Calculated properties

Calculations on an O atom (bonded to 2 Ga and 1 Zn; 3.31 Å from the defect) at an O vacancy (charge 0; the missing O was bonded to 1 In, 1 Ga and 2 Zn; nearest metals Ga at 1.7 Å, Zn at 1.7 Å, In at 2.6 Å, Zn at 2.8 Å and Ga at 3.7 Å) in amorphous InGaZnO4 (cooled at 3 K/ps) with r²SCAN (remark: such values missed their lab check; a learned potential made the glass) yield a ¹⁷O quadrupolar coupling constant C_Q of 6.10 MHz and a η$_{Q}$ of 0.42.